Simulation summary

| compound | symmetry | system | method | result |
|---|---|---|---|---|
| NiAs-type PtSn | P63/mmc | - | PBEsol | density of states within about 0.4 eV of the Fermi level 0.347 states/eV per atom |
| Pd2Ni3 | I4/mmm, #139 | - | PBE | density of states within about 0.4 eV of the Fermi level 1.509 states/eV per atom; spin polarisation near the Fermi level -63.34 %; largest spin moment on one atom 0.771 μB |
| Sn3Ge2Si | P3m1 | Sb substituting for Si, 1 in 4 | PBEsol | density of states within about 0.4 eV of the Fermi level 0.182 states/eV per atom |
| LaCo3NiZn | P-6m2, #187 | - | SCAN | density of states within about 0.4 eV of the Fermi level 0.626 states/eV per atom; spin polarisation near the Fermi level -36.50 %; largest spin moment on one atom 1.550 μB |